GGA-PBE run on MoSiC₂ (space group P6₃mc), (112̄0) facet, 6.2 Å thin film finished: average distance from each atom to its closest neighbor = 1.875 Å, slab thickness d between the centres of the outermost atoms = 4.971 Å, smallest interatomic separation = 1.797 Å
GGA-PBEsol run on CdZnO2 (space group P3m1), (11-20) surface, 8.4 Å film finished: average distance from each atom to its closest neighbor = 1.983 Å, slab thickness d between the centres of the outermost atoms = 7.170 Å, smallest interatomic separation = 1.866 Å
GGA-PBEsol run on tin difluoride (space group Fm3̄m), (111) facet, 10.0 Å thin film finished: average distance from each atom to its closest neighbor = 2.386 Å, slab thickness d between the centres of the outermost atoms = 7.588 Å, smallest interatomic separation = 2.366 Å
GGA-PBEsol run on Mn2AuAl (space group Pmmm), (110) surface, 6.7 Å film finished: average distance from each atom to its closest neighbor = 2.641 Å, slab thickness d between the centres of the outermost atoms = 4.642 Å, smallest interatomic separation = 2.580 Å
GGA-PBE run on ordered In₀.₈Ga₀.₂As (space group Imm2), (100) facet, 6.5 Å thin film finished: average distance from each atom to its closest neighbor = 2.599 Å, slab thickness d between the centres of the outermost atoms = 4.902 Å, smallest interatomic separation = 2.461 Å
GGA-PBEsol run on zinc-blende GaAs (space group F-43m), (110) surface, 12.1 Å film finished: average distance from each atom to its closest neighbor = 2.450 Å, slab thickness d between the centres of the outermost atoms = 10.56 Å, smallest interatomic separation = 2.435 Å
GGA-PBE run on PdNi (space group Pmmn), (001) surface, 16.2 Å film finished: average distance from each atom to its closest neighbor = 2.540 Å, slab thickness d between the centres of the outermost atoms = 14.63 Å, smallest interatomic separation = 2.508 Å
GGA-PBEsol run on elemental sulfur (space group Pm3̄m), (112̄0) facet, 16.0 Å thin film finished: average distance from each atom to its closest neighbor = 2.450 Å, slab thickness d between the centres of the outermost atoms = 13.93 Å, smallest interatomic separation = 2.399 Å
GGA-PBE run on InSbTe2Se, sheet finished: average distance from each atom to its closest neighbor = 2.877 Å, thickness d from the bottommost to the topmost atom = 7.299 Å, a-axis lattice constant = 4.262 Å, unit-cell edge length b = 7.179 Å, average distance between Te and its 3 nearest neighbours = 3.037 Å, average distance between Se and its 3 nearest neighbours = 2.792 Å
GGA-PBEsol run on Zr₂InC MAX phase (space group P6₃/mmc), (101̄0) facet, 11.5 Å thin film finished: average distance from each atom to its closest neighbor = 2.453 Å, slab thickness d between the centres of the outermost atoms = 10.22 Å, smallest interatomic separation = 2.181 Å
LDA run on Sn₂Ge₂H, sheet, outermost H replaced by Br finished: average distance from each atom to its closest neighbor = 2.492 Å, thickness d from the bottommost to the topmost atom = 16.11 Å, first-neighbor distance from a substitutional site to the film's host atoms = 2.462 Å
r²SCAN+D3(BJ) run on TaSnS2Se2 (space group Pm), sheet, 1 layer finished: average distance from each atom to its closest neighbor = 2.523 Å, thickness d from the bottommost to the topmost atom = 2.980 Å, a-axis lattice constant = 3.624 Å, unit-cell edge length b = 6.643 Å